At the DFT (LDA) level, the ferroelectric LiNbO₃ (112̄0) surface (5.2 Å film) (remark: doubtful: it includes the strain energy of another functional's geometry) shows a surface energy of 1.33 J/m².
At the DFT (PBE) level, the (100) surface of HfNi2Si2 [I4/mmm] (5.6 Å film) shows a surface energy of 2.35 J/m².
According to DFT (r2SCAN), the Nb₅CN₄ (110) surface [I4/m, tetragonal] (19.7 Å film) (remark: doubtful: it includes the strain energy of another functional's geometry) has a surface energy of 1.65 J/m².
According to DFT (PBEsol), the ordered PtGe₀.₅Si₀.₅ (010) surface [P2₁/m, monoclinic] (3.6 Å film) has a surface energy of 1.15 J/m².
According to PET-OMat-S (machine-learned potential), the (11-20) surface of In3Al2As4Sb [R3m] (4.3 Å film) has a surface energy of 0.37 J/m².
According to DFT (r2SCAN), the Sr₂HfZrO₆ (100) surface [I4/m, tetragonal] (11.5 Å film) (remark: doubtful: it includes the strain energy of another functional's geometry) has a surface energy of 1.33 J/m².
According to DFT (r2SCAN), the (10-10) surface of PdTe2 [P-3m1] (17.7 Å film) (remark: doubtful: it includes the strain energy of another functional's geometry) has a surface energy of 0.42 J/m².
At the DFT (PBE) level, the MgCu₂TiO₄ (010) surface [C2/m, monoclinic] (7.6 Å film) shows a surface energy of 0.93 J/m².
According to DFT (PBE), the antifluorite Ir₂P (111) surface (9.7 Å film) has a surface energy of 1.82 J/m².
According to DFT (PBEsol), the ordered Mg₀.₅Zn₀.₅O (112̄0) surface [R3̄m, rhombohedral] (6.0 Å film) has a surface energy of 1.83 J/m².
According to SCAN, the Cd₂P₃I (001) surface [C2/c, monoclinic] (11.1 Å film) (remark: doubtful: it includes the strain energy of another functional's geometry) has a surface energy of 0.76 J/m².
According to PET-OMat-S (machine-learned potential), the CoWP (010) surface [Pnma, orthorhombic] (7.5 Å film) has a surface energy of 2.36 J/m².
Measurements on ZrO2 (monoclinic, P21/c) find a mean surface energy of 3.4 J/m² (surface enthalpy, anhydrous surface, averaged over facets, calorimetry on nanoparticles). At the DFT (PBE) level, the m-ZrO₂ (001) surface (5.3 Å film) shows a surface energy of 1.04 J/m².
According to SCAN, the o-HfO₂ (100) surface [Pca2₁, orthorhombic] (10.4 Å film) (remark: doubtful: it includes the strain energy of another functional's geometry) has a surface energy of 1.54 J/m².
According to DFT (PBE), the Ti₄SiPd (112̄0) surface [P6̄m2, hexagonal] (4.5 Å film) has a surface energy of 1.79 J/m².
At the DFT (r2SCAN) level, the (0001) surface of InC [P63/mmc] (10.0 Å film) (remark: doubtful: it includes the strain energy of another functional's geometry) shows a surface energy of 0.50 J/m².
At the PET-MAD-S 1.6 (machine-learned potential) level, the (0001) surface of Nb2WMo2 [R-3m] (13.8 Å film) shows a surface energy of 3.23 J/m².
At the EAM (force field) level, the (10-10) surface of NiAl [R-3m] (6.2 Å film) shows a surface energy of 1.71 J/m².
At the DFT (PBE) level, the TiMoN₂ (112̄0) surface [P6̄m2, hexagonal] (8.6 Å film) shows a surface energy of 2.54 J/m².
At the DFT (PBE) level, the Fe₃Si (110) surface [Fm3̄m, cubic] (5.9 Å film) shows a surface energy of 2.20 J/m².
According to DFT (PBEsol), the LaFe₂Ge₂ (100) surface [I4/mmm, tetragonal] (10.2 Å film) (remark: doubtful) has a surface energy of 2.03 J/m².
At the DFT (PBE) level, the TiMo (100) surface [Cmmm, orthorhombic] (11.1 Å film) shows a surface energy of 2.46 J/m².
According to MACE-MPA-0 (machine-learned potential), the (110) surface of chalcopyrite CuInSe2 [I-42d] (4.1 Å film) has a surface energy of 0.32 J/m².
According to DFT (PBEsol), the KNa₂SbS₄ (001) surface [I4̄2m, tetragonal] (7.8 Å film) has a surface energy of 0.20 J/m².
According to DFT (PBEsol), the (010) surface of Ba2AlAs [Amm2] (12.7 Å film) (remark: doubtful: it includes the strain energy of another functional's geometry) has a surface energy of 0.69 J/m².
According to DFT (r2SCAN), the Ga₂AlP₂As (112̄0) surface [P3m1, trigonal] (7.9 Å film) has a surface energy of 0.86 J/m².
When SiO2 (quartz, P3121) is measured, the mean surface energy is 0.78 J/m² (powder). According to SCAN, the alpha-quartz SiO₂ (0001) surface (16.4 Å film) (remark: doubtful: it includes the strain energy of another functional's geometry) has a surface energy of 2.60 J/m².
At the LAK level, the Cd₅S₂SeTe₂ (112̄0) surface [R3m, rhombohedral] (8.7 Å film) (remark: doubtful: it includes the strain energy of another functional's geometry) shows a surface energy of 0.29 J/m².
According to PET-OMat-S (machine-learned potential), the (100) surface of GaB2N3 [Imm2] (6.8 Å film) has a surface energy of 1.48 J/m².
According to PET-OMAD-S (machine-learned potential), the In₂AuSb₃ (010) surface [Imm2, orthorhombic] (7.0 Å film) has a surface energy of 0.39 J/m².
At the DFT (r2SCAN) level, the (001) surface of rock-salt YSe [Fm-3m] (14.2 Å film) (remark: doubtful: it includes the strain energy of another functional's geometry) shows a surface energy of 0.42 J/m².
At the PET-OMat-S (machine-learned potential) level, the CaC2-type LaC₂ (110) surface (11.2 Å film) shows a surface energy of 0.50 J/m².